DFT results

[HSE] an O vacancy with added H near the interface of amorphous SiO2 on amorphous InGaZnO4 (model 2), 6.6 Å into the amorphous InGaZnO4 from interface 1 (remark: one site in one model; the passivant doesn't stay bonded at the defect): net spin moment (charge state +1) = 0.00 μB, length of the H atom's shortest bond, to O (charge state +1) = 1.003 Å, intrinsic atomic orbital (IAO) charge of the H atom (charge state +1) = 0.37 e
[HSE] C vacancy with 3 N in place of 3 Si beside it near the interface of SiO2 on the polar faces of 4H-SiC, 3.8 Å from the SiO2/4H-SiC(0001) Si-face interface (interface 1), on the 4H-SiC side (remark: one site in one model; the defect moves or rebonds away from this site): net spin moment (charge state -3) = 0.00 μB